Simulation summary

Compound, Space group, Theory, Result
Pd3Pt2Al, Cmmm, DFT-r2SCAN, elastic constant (C44) 90.8 GPa; elastic constant (C55) 91.2 GPa; elastic constant (C66) 91.9 GPa
SrLa3Ru, Cmmm, DFT-r2SCAN, field gradient Vzz (Sr) -1.10 ×10²¹ V/m²; field gradient's asymmetry (Sr) 0.14; quadrupole coupling size (Sr) 8.08 MHz; highest NQR line (Sr) 1.34 MHz; field gradient Vzz (Ru) 1.16 ×10²¹ V/m²; field gradient's asymmetry (Ru) 0.17
Ca2Pt2ZnSn3, Cm, DFT-r2SCAN, states at Fermi level with spin-orbit coupling 0.30 per eV per atom
B2 LuAu, Pm-3m, DFT-r2SCAN, nearest neighbours (Lu–Au) 3.03 Å
CsNa2TcO4, I-42m, DFT-r2SCAN, electron density of states mass 3.4 m_e; effective density of conduction states at 300 K 1.6e+20 per cm³; distance to the next conduction band of its spin 0.00 eV; hole mass 5.3 m_e; hole density of states mass 6.2 m_e; effective density of valence states at 300 K 3.9e+20 per cm³
Fe2PtAl, P4/mmm, DFT-r2SCAN, formation energy -0.47 eV per atom
Ti2TaB, Cmcm, DFT-r2SCAN, nearest neighbours (Ti–B) 2.36 Å; nearest neighbours (Ta–B) 2.40 Å
Eu2InSbO7, Imma, r2SCAN shifted to the HSE06 gap, refractive index at long wavelengths 2.00; electronic permittivity 4.01; refractive index at 589 nm 2.08; birefringence at long wavelengths 0.010; birefringence at 589 nm 0.018; onset of direct absorption at 1 per μm 2.80 eV